First-principles data

| Crystal | Case | Theory | Remark | Result |
|---|---|---|---|---|
| NH2/NH-terminated β-Si3N4(0001) (6.0 NH2 nm⁻², 6.0 NH nm⁻²) | band of the bend of CH bonded to two C and Hf (the 2nd highest in wavenumber of 5 such; 3 modes per cell) at the reacting site after the step N-H* + Hf(MeCp)2Me(OMe) → N-Hf(MeCp)2(OMe)* + CH4, cell area 1.5 nm² | rev-vdW-DF2 | not checked against measurements; the product may have lower forms | infrared intensity (per cell, field normal to the surface) 1.0 km/mol |
| the aqueous equilibrium [SbF4(OH)2]⁻ + HF ⇌ [SbF5(OH)]⁻ + H2O | - | ωB97M-V/C-PCM//B3LYP-D4 with no outer waters | not checked against measurements, and ωB97M-V/SMD's mean absolute error on binding constants is 8.1 log units | log10 of the equilibrium constant at 25 °C 4.7 |
| gaseous SnCl3(NHtBu) | name: (tert-butylamido)trichlorotin | r2SCAN-D4//ωB97X-D3(BJ) | not checked against measurements; the ion is at best metastable | adiabatic ionization energy 8.39 eV |
| non-crystalline In–Ga–Zn oxide with [In]:[Ga]:[Zn] = 1:3:6 | O atom (bonded to 2 Ga and 1 Zn; 3.16 Å from the defect) at an O vacancy (charge +2; the missing O was bonded to 1 In, 1 Ga and 1 Zn; nearest metals Ga at 2.3 Å, Zn at 2.4 Å, In at 2.5 Å, Ga at 2.7 Å and Zn at 3.2 Å) | HSE06 on r2SCAN geometries | such values missed their lab check; a learned potential made the glass | quadrupole coupling C_Q of ¹⁷O 4.78 MHz |
| free-standing 2H-MoSe2 monolayer with B at the Se site | - | r2SCAN+rVV10 | - | most stable charge with Fermi level in mid gap -1 e |
| RhF6 adsorbate on Si-terminated RhSi(011) with the MnP structure (lattice axes b < a < c) | - | optB88-vdW//rev-vdW-DF2 | the same calculation in rev-vdW-DF2 missed its lab check on binding energies | harmonic free energy of adsorption at 10 Pa (200 °C) -5.40 eV; harmonic free energy of adsorption at 10 Pa (300 °C) -5.16 eV; harmonic free energy of adsorption at 10 Pa (400 °C) -4.93 eV |
| free-standing (011) slab of polar orthorhombic (Pca21) Hf0.5Zr0.5O2 with 8 cation layers | polar axis c, Hf and Zr in alternate planes, at +1.5% biaxial strain, bare, faces named by its polarization as cut | PBEsol on r2SCAN+rVV10 geometries | not checked against measurements | energy of the equally strained crystal that it was cut from relative to the bulk monoclinic (P21/c) phase without strain 74.2 meV per cation |
| gas-phase dissociative electron attachment e⁻ + Zr(OMe) → Zr + OCH3⁻ | - | B2GP-PLYP-D3(BJ)//ωB97X-D3(BJ) | not checked against measurements; spin-contaminated; an atom's spin-orbit lowering may be too small | thermochemical threshold energy at 0 K 3.33 eV |
| the reaction CHNH* → HCN* + H* on Ni(111) | - | r2SCAN+rVV10//rev-vdW-DF2 | the same calculation in rev-vdW-DF2 missed its lab check | activation barrier from the adsorbed reactant 1.24 eV |
| 4H-SiC(0001) surface with one OH bonded to each topmost Si atom | surface O atom (bonded to H, and to O of the adsorbate; accepting an H bond from O, donating an H bond to O; 0.9 Å above the adsorbate-free surface's top heavy atom) beside reacted atomic O (turned into HO2 (with OH from the slab, on Si)), surface coverage 1.02 nm⁻² | HSE06 ΔSCF on r2SCAN+rVV10 geometries | an idealized termination; other products may be lower; less sure, as electrons probably drifted into a level that the hole pulls down | core-level O 1s binding energy (from the vacuum level of the adsorbate-free surface, calibrated to one measured line) 538.19 eV |
| non-crystalline In–Ga–Zn oxide with [In]:[Ga]:[Zn] = 1:2:1 | O atom (bonded to 3 Ga at 1.81 to 2.09 Å), pristine, quenched model 2 | LAK on r2SCAN geometries | such values missed their lab check; a learned potential made the glass; the sign means little, as η is near 1 | quadrupole coupling C_Q of ¹⁷O 4.43 MHz |
| wurtzite AlN doped with 16.7% Y on the cation sites | (0001) film, biaxial strain ε = -1%, one Al40Y8N48 quasirandom cell, lowest-lying unconstrained +P to −P path found, 48 f.u. | r2SCAN+rVV10 | not checked against measurements | switching barrier 64.1 meV per formula unit |